{"compound": "ordered Al0.25In0.75", "space_group": "Pm-3m", "method": "DFT-PBEsol", "remark": "doubtful: the cell and its end members may not have kept one structure", "energy of mixing from Al and In in the Fm-3m structure [meV/atom]": 111.1}